First-principles data

Compound; System; Method; Remark; Result
gas-phase reaction Pt(C5Me5)Me3 → Pt(C5Me5)Me2 + Me; -; r2SCAN-D4//PBE0-D3(BJ); not checked against measurements; enthalpy of bond dissociation at 298 K 197.9 kJ mol⁻¹
the reaction Mo(CH2CHCH2)Cp(CO)2* + O* → Mo(CH2CHCH2)Cp(CO)* + CO2* on Mo(110); -; optB88-vdW//rev-vdW-DF2; the same calculation in rev-vdW-DF2 missed its lab check; E_a relative to separately adsorbed reactants 1.88 eV
an isolated pair of neutral Si and Sb atoms; lowest electronic state found, head-on collision, by centre-of-mass energy; scalar-relativistic CCSD(T); "not checked against measurements; the basis may hold a barely bound electron too tightly"; classical turning point at 3000 eV 0.3735 Å
Mo vacancy near the interface of h-BN on monolayer MoS2; 3.1 Å into the monolayer MoS2 from interface 2, at a site bonded to 6 S, Fermi level at the VBM of monolayer MoS2, against bcc Mo; HSE06+D3(BJ); "one site in one model; not converged with the cell's size; a broken-symmetry spin state; a hybrid's energy for a metal is a doubtful reference; not checked against measurements"; "E^f (q = +2) 8.15 eV; E^f (q = 0) 7.93 eV"